First-principles data

trigonal BaSi2 (P-3m1)
functional: DFT-PBE
density of states within about 0.2 eV of the Fermi energy: 0.332 states/eV per atom
Fermi velocity averaged over the Fermi surface: 5.632 10⁵ m/s
isotropically averaged Drude plasma energy: 3.642 eV
intraband plasma frequency ω_p (E ∥ ab): 3.879 eV
ω_p ∥ c: 3.115 eV
product of resistivity and electron mean free path, averaged over directions: 24.76 10⁻¹⁶ Ω m²

CrMoN2 (No. 164)
functional: DFT-PBE
density of states within about 0.2 eV of the Fermi energy: 0.650 states/eV per atom
Fermi velocity averaged over the Fermi surface: 4.529 10⁵ m/s

TiFe3N (No. 221)
functional: DFT (LDA)
density of states within about 0.2 eV of the Fermi energy: 0.940 states/eV per atom
maximum spin magnetic moment on a single atom: 0.000 μB

Ga2SbF (P-6m2)
functional: DFT (LDA)
density of states within about 0.2 eV of the Fermi energy: 0.215 states/eV per atom

cubic Laves phase LaAl2 (Fd-3m)
functional: PW91
density of states within about 0.2 eV of the Fermi energy: 0.651 states/eV per atom

SrAlSn (No. 187)
functional: DFT (r2SCAN)
density of states within about 0.2 eV of the Fermi energy: 0.359 states/eV per atom
Fermi velocity averaged over the Fermi surface: 6.741 10⁵ m/s

Co3Mn (No. 221), under biaxial strain of -0.5% in the (001) plane
functional: DFT-PBE
remark: doubtful
density of states within about 0.2 eV of the Fermi energy: 2.035 states/eV per atom
Fermi velocity averaged over the Fermi surface: 2.084 10⁵ m/s
E(ε) − E(0): 0.689 meV per atom
⟨σ_∥⟩ (tension positive): -2.177 GPa

Nb3Sb (No. 223), uniaxially strained by -1% along [110]
functional: DFT-PBE
remark: doubtful
density of states within about 0.2 eV of the Fermi energy: 0.489 states/eV per atom

SnSb2Se2Te2 (R-3m), +1.6% biaxial strain in the (0001) plane, other dimensions held
functional: DFT (LDA)
density of states within about 0.2 eV of the Fermi energy: 0.270 states/eV per atom
E(ε) − E(0): 5.316 meV per atom
⟨σ_∥⟩ (tension positive): 1.890 GPa

TiHfCN (No. 160), uniaxially strained by +3% along [0001]
functional: DFT-PBE
density of states within about 0.2 eV of the Fermi energy: 0.305 states/eV per atom
Fermi velocity averaged over the Fermi surface: 6.618 10⁵ m/s
E(ε) − E(0): 13.03 meV per atom
axial stress under uniaxial loading (tensile positive): 12.57 GPa

Mg2Co3Cu3C2 (No. 115), at the lattice parameters of Mg2Co3Pt3C2
functional: LAK
density of states within about 0.2 eV of the Fermi energy: 0.274 states/eV per atom
near-E_F spin polarization: -63.47 %
maximum spin magnetic moment on a single atom: 1.891 μB

face-centered cubic Cu
functional: RPBE
density of states within about 0.2 eV of the Fermi energy: 0.313 states/eV per atom
Fermi velocity averaged over the Fermi surface: 10.70 10⁵ m/s
Hill-averaged shear modulus G_H: 47.26 GPa
Hill Young's modulus E_H: 126.0 GPa
elastic tensor component C11: 158.2 GPa
elastic tensor component C12: 108.9 GPa
lab value: shear modulus 48 GPa (fcc), Young's modulus 125 GPa (annealed), C11 168.3 GPa (fcc), C12 121 GPa (single crystal, 300 K)

ordered Hf0.4Zr0.2Ti0.4N (No. 166), uniaxially strained by -1.5% along [0001]
functional: DFT-PBE
density of states within about 0.2 eV of the Fermi energy: 0.387 states/eV per atom
E(ε) − E(0): 2.686 meV per atom
axial stress under uniaxial loading (tensile positive): -5.055 GPa

LiMo3S6 (P-3m1)
functional: RPBE
density of states within about 0.2 eV of the Fermi energy: 0.561 states/eV per atom

Ir7Ni (No. 12), under biaxial strain of +2.4% in the (100) plane
functional: DFT-PBE
density of states within about 0.2 eV of the Fermi energy: 1.159 states/eV per atom

CoRhNiAl3 (No. 156), at the lattice parameters of IrRhNiAl3
functional: DFT-PBE
density of states within about 0.2 eV of the Fermi energy: 0.598 states/eV per atom
near-E_F spin polarization: -1.57 %
maximum spin magnetic moment on a single atom: 0.528 μB

PtMoTe4 (No. 164)
functional: DFT (r2SCAN)
remark: doubtful
density of states within about 0.2 eV of the Fermi energy: 0.488 states/eV per atom

ordered Hf0.75Ti0.25SeTe, atomically thin sheet, at the lattice parameters of Hf3ZrSe4Te4
functional: DFT-PBE
remark: doubtful
density of states within about 0.2 eV of the Fermi energy: 0.207 states/eV per atom

Na6ZnSn2 (No. 12)
functional: DFT-PBE
density of states within about 0.2 eV of the Fermi energy: 0.115 states/eV per atom

NiAl2 (No. 164), uniaxially strained by -0.8% along [0001]
functional: DFT (r2SCAN)
density of states within about 0.2 eV of the Fermi energy: 0.387 states/eV per atom

Fe7W (Im-3m)
functional: DFT-PBEsol
density of states within about 0.2 eV of the Fermi energy: 0.589 states/eV per atom
near-E_F spin polarization: 3.79 %
maximum spin magnetic moment on a single atom: 2.397 μB

Gd2Pd2Pb (P4/mbm)
functional: LDA (VWN)
density of states within about 0.2 eV of the Fermi energy: 0.640 states/eV per atom
near-E_F spin polarization: -1.92 %
maximum spin magnetic moment on a single atom: 6.926 μB

SbNbAs2Cl2 (No. 187)
functional: DFT (LDA)
density of states within about 0.2 eV of the Fermi energy: 0.535 states/eV per atom

BaHfZn2 (No. 123), uniaxially strained by +2% along [110]
functional: DFT (r2SCAN)
density of states within about 0.2 eV of the Fermi energy: 0.559 states/eV per atom
axial stress under uniaxial loading (tensile positive): 1.842 GPa